Co1 Ni4 Pt3 (space group P4/mmm) by r2SCAN -> elastic constant C13 199.8 GPa, elastic constant C33 265.3 GPa, elastic constant C44 137.2 GPa, largest spin moment on one atom 2.077 μB, Poisson's ratio (Hill average) 0.328, longitudinal speed of sound in a polycrystal 4.903 km/s